Calculated properties

Crystal & Space group & System & Method & Result \\
\hline
RbAuCdS2 & Pcca & (001) surface, 3.5 Å film & HSE06 & calculated lowest direct bandgap 2.617 eV \\
trigonal Pt2Ni3Sn4 & P3m1, trigonal & - & r2SCAN & average DOS within approximately ±0.2 eV of the Fermi level 0.426 states/eV per atom \\
monoclinic Y2Ni2Cu3 & C2/m, monoclinic & - & SevenNet-l3i5 (machine-learned potential) & ΔHf -0.3 eV per atom \\
Sr2ZnO2I2 & C2/m & Al substituting for Zn, 1 in 6 & PBEsol & calculated widest DOS gap near the Fermi level EF 1.718 eV; calculated energy separation between the highest filled and lowest empty states 0.381 eV \\
monoclinic Ti2TaW2Mo4 & C2/m, monoclinic & (100) slab, 6.4 Å film & EAM (force field) & surface energy 2.2 J/m² \\
tetragonal Pt12PdIn3 & P4/mmm, tetragonal & Ge dopant on an In site (site 1 of 2), 1 in 6 & PET-OMAD-S (machine-learned potential) & substitution energy 0.2 eV \\
Ta2RuSi2 & C2/m & (100) surface, 8.6 Å film & HSE06 & average DOS within approximately ±0.2 eV of the Fermi level 0.556 states/eV per atom \\
monoclinic Sn3S4Se2 & C2/m, monoclinic & 2D slab, 2 layers & rev-vdW-DF2 & valence band maximum below the vacuum level 6.3 eV \\